Calculated properties

crystal; space group; system; theory; remark; result
gaseous AlClBr2; -; name: dibromochloroaluminium; CCSD(T)//ωB97X-D3(BJ); -; "vertical ionization potential 11.15 eV; adiabatic ionisation potential (AIP) 10.65 eV"
InGaZnO4 (amorphous, low density, 4.75 g/cm³); -; nearest metal to an H on metal at interstitial H (charge -1); r2SCAN ΔSCF; "not checked against measurements; a learned potential made the glass; most sites include a lasting rearrangement of the glass; most sites probably have a lower form"; 1σ scatter in ΔEB(Zn 2p) over 7 sites where the atom is Zn 0.44 eV
amorphous Si3N4 with 4.3 NH2 and 4.3 NH per nm²; -; "reaction Ru(tmm)(CO)3 → Ru(tmm)(CO)2* + CO (Ru(tmm)(CO)3 = tricarbonyl(trimethylenemethane)ruthenium) at a full inhibitor layer of butyltrihydroxysilane (bound by Si(nBu)(OH)3 + NH2* → SiC4H11O3* + NH3; 3.4 per nm²), less one molecule per cell,, 1.16 nm² cell, gas at 10 Pa"; transition-state theory on ωB97M-V//r2SCAN+rVV10; "not checked against measurements; its edge-sharing tetrahedra may be unusually reactive; one patch of a glass that a learned potential made; the reference layer relaxed to a lower form; the slab has a lower form; with estimated vibrations"; common logarithm of the forward reaction rate coefficient (per second, from the adsorbed state) at 250 °C -5.6
hydroxylated (-111) surface of monoclinic ZrO2, with 4.5 bridging OH groups per nm²; -; reaction Mo(CO)6 → MoC6O6* (in which its C bonds to the surface's O), 1.33 nm² supercell; r2SCAN+rVV10; -; q_Bader of the reacting C atom at the transition state 0.94 e
substitutional C atom in the top layer of Ti(0001); -; carbon relaxes away from the ideal site; rev-vdW-DF2; "this method missed its lab check on pure metals; magnetic, but relaxed without spin; a whole plane shifted sideways, so it may depend on the slab's size"; formation energy of substitutional C at the Ti site with respect to CH4(g) − 2 H2(g) and Ti(s) 0.85 eV
Co_5 cluster supported on a WS2 monolayer; -; most favorable adsorption geometry found, cluster unreacted with the surface; rev-vdW-DF2; "the same calculation in r2SCAN+rVV10 missed its lab check; rests on an intact structure that is metastable against reacting with the surface"; fragmentation energy into adsorbed clusters of 3 and 2 atoms 1.19 eV
H-covered silicon (001) surface with 2×1 periodicity, apart from the reaction site, containing one Ge atom in the nearest like top-layer site not bonded to the reaction site; -; reaction Cl* + H* → HCl(g) (recombinative desorption) at the two atoms of one dimer (Si-Cl and Si-H), 2.36 nm² surface cell; rev-vdW-DF2//r2SCAN+rVV10; not checked against measurements; net reaction energy to the desorbed, separated products 2.82 eV
AlAu; #11; off-center substitutional Cl at the Au site, Au(2e) site, first neighbor Al at 2.59 Å, monoclinic β = 92°; RPBE; not checked against measurements; "ΔEf relative to the most stable Cl site (Au-rich limit set by E_f = 0 for a native defect) 0.15 eV; ΔEf relative to the most stable Cl site (Al-rich limit set by E_f = 0 for a native defect) 0.15 eV; ΔEf relative to the most stable Cl site (midpoint chemical potentials) 0.15 eV"